crystal, symmetry, case, functional, computed band gap [eV], experiment
CdGe2MgO6, "R3, no. 146", under an applied pressure of 6 GPa, DFT (PBEsol), 2.7, -
CdTe2Zn, "R3m, no. 160", -, DFT (PBEsol), 0.7, -
lanthanum gallate (LaGaO3), "Imma, no. 74", -2.4% isotropic strain within the (010) plane, DFT (PBEsol), 3.6, "unstrained LaGaO3 (orthorhombic perovskite, Pnma): band gap 4.4 eV"
Al2Ga2InSb5, "Imm2, no. 44", -, DFT (PBEsol), 0.3, -